Computed values

formula	symmetry	system	theory	remark	result
L12 AuCu3	Pm-3m	Rh substituting for Cu, 16.7% Rh	HSE06	-	density of states within about 0.4 eV of the Fermi energy 0.269 states/eV per atom
Cu3AsTe4	I-42m	substitutional bismuth impurity at the arsenic site, 1/4 substitution	HSE06	-	density of states within about 0.4 eV of the Fermi energy 0.194 states/eV per atom
ordered Hf2.5Zr0.5Co	Cm	-	PBEsol	-	density of states within about 0.4 eV of the Fermi energy 1.144 states/eV per atom; formation energy referenced to the Cmcm phases of Zr3Co and Hf3Co 1.033 meV/atom
Sr2CaNi9	R3m	-	PBEsol	-	density of states within about 0.4 eV of the Fermi energy 1.142 states/eV per atom; spin polarization ratio near the Fermi energy -27.79 %; max. atomic spin moment ms 0.351 μ_B; formation energy referenced to the R-3m phases of CaNi3 and SrNi3 2.774 meV/atom
CaLa27Zr4	Pm-3m	-	PBEsol	-	density of states within about 0.4 eV of the Fermi energy 1.493 states/eV per atom
BaBi3	Pm-3m	substitutional silicon impurity at the bismuth site, 1/24 substitution	HSE06	doubtful	density of states within about 0.4 eV of the Fermi energy 0.482 states/eV per atom
Ti8Al2C3N3	P-3m1	substitutional oxygen impurity at the nitrogen site (site 2 of 2), 16.7% O-doped	PBEsol	-	density of states within about 0.4 eV of the Fermi energy 0.359 states/eV per atom
TiMo3S4Se4	P3m1	substitutional chlorine impurity at the sulfur site (site 1 of 4), 1/16 substitution	GFN1-xTB (tight binding)	doubtful: it relaxed to a cell whose proportions differ from the given one's by over 8%	density of states within about 0.4 eV of the Fermi energy 0.322 states/eV per atom